Ca2CuO2Br2, sheet, +1.6% biaxial strain in its plane
functional: DFT-r2SCAN
lowest optical phonon at the zone centre (negative if imaginary): 54.45 cm⁻¹

Pt3Cu5 [P2/m]
functional: DFT-PBE
mean distance from the Pt site to its 12 nearest neighbours: 2.679 Å

monoclinic Zn$_3$HgSe$_4$ [Pm], biaxial ε$_∥$ = -1.5%, (010) plane
functional: HSE06@PBE
calculated smallest direct gap: 1.613 eV

monoclinic ZrMoWTiO$_8$ [Pm]
functional: DFT-PBE
density of states within about 0.4 eV of the Fermi level: 0.474 states/eV per atom
spin polarisation near the Fermi level: 16.80 %

hexagonal YAgGe [P$\bar{6}$2m]
functional: DFT-PBE
remark: doubtful: the k-mesh, or the interpolation on it, may be too coarse
density of states within about 0.2 eV of the Fermi level: 0.142 states/eV per atom

LiAgGeS3 [P21], -1% biaxial strain in the (001) plane
functional: GLLB-SC
calculated smallest direct gap: 3.038 eV

Mg2AsBr [R-3m], +1% biaxial strain in the (10-10) plane
functional: DFT-PBE
lattice constant c: 19.94 Å
density: 3.588 g/cm³
mean distance to the nearest neighbour: 2.725 Å
shortest distance from As to its first shell of neighbours: 2.644 Å
longest distance from As to its first shell of neighbours: 2.651 Å
strain normal to the (10-10) plane: -1.053 %

monoclinic Ti$_4$CN [P2/c]
functional: LAK
remark: doubtful: it includes the strain energy of another functional's geometry
formation energy: -1.01 eV/atom